Computed values

compound & system & method & remark & result \\
\hline
TMS-functionalized α-cristobalite SiO₂(101) with 2.4 O-TMS and 2.4 OH per nm² & surface O atom (bonded to H and Si, and to Al of the adsorbate; 3.3 Å below the adsorbate-free surface's top heavy atom) beside intact adsorbed AlCl3, adsorbate coverage of 0.61 per nm² & r2SCAN+rVV10 & one of several forms of this termination & oxygen–hydrogen bond length 0.97 Å; oxygen–silicon bond length 1.71 Å; O–Al(ads) bond length 1.89 Å \\
amorphous Al₂O₃ with a surface OH density of 7.2 nm⁻² & surface O atom (bonded to H and 2 Al; accepting an H bond from O, donating an H bond to F; 2.4 Å below the adsorbate-free surface's top heavy atom) beside reacted MoF6 (split into F5MoO (with O from the slab, with no bond to the surface) and F (on Al)), adsorbate coverage of 0.90 per nm² & r2SCAN+rVV10 & one small patch, and a learned potential made the glass; the surface is metastable, as it has a lower form; includes a rearrangement of the slab; other products may be lower & oxygen–hydrogen bond length 1.00 Å; smallest bond length d(O–Al) 1.81 Å; longest O–Al bond 1.84 Å; H···F distance of the donated hydrogen bond 1.56 Å; H-to-acceptor distance in the hydrogen bond received from oxygen 1.87 Å \\
amorphous HfO₂ with a surface OH density of 6.7 nm⁻² & surface O atom (bonded to H and Hf, and to C of the adsorbate; donating an H bond to O; 0.3 Å below the adsorbate-free surface's top heavy atom) beside intact adsorbed acetone, adsorbate coverage of 0.84 per nm² & r2SCAN+rVV10 & one small patch, and a learned potential made the glass; a bond of the surface opens & oxygen–hydrogen bond length 0.99 Å; oxygen–hafnium bond length 2.33 Å; O–C(ads) bond length 1.46 Å; H···O distance of the donated hydrogen bond 1.82 Å \\